DFT results

According to transition-state theory on optB88-vdW//r²SCAN+rVV10 (no better than guessing on published processes), the initial uptake of tricarbonyl(trimethylenemethane)ruthenium after the inhibitor acetylacetone (enol) (100 Pa; a layer with a one-molecule gap in each cell wherever it stays) on clean W(110) vs. amorphous SiO₂ with 4.1 OH/nm² (precursor partial pressure 10 Pa) (remark: r2SCAN+rVV10 missed its lab check on sticking probabilities; first steps on ideal surfaces, not a film's selectivity; one patch of a glass that a learned potential made; the limits are for a further step that takes 1 s or no time; the reference surface relaxed to a lower form; the slab has a lower form; this approach missed its lab check on selectivity; uptake on W(110) may be too high) has a minimum log10 ratio of the uptake rate on W(110) to that on SiO₂ at 250 °C of 4.7, a minimum log10 ratio of the uptake rate on W(110) to that on SiO₂ at 350 °C of 4.8, an upper bound of log_10(r_W(110)/r_SiO₂), r = uptake rate, at 250 °C of 6.9 and an upper bound of log_10(r_W(110)/r_SiO₂), r = uptake rate, at 350 °C of 8.7.